Calculated properties

monoclinic Te3Ti (P21/m) | HSE06+D3(BJ) | ΔE_f -0.62 eV/atom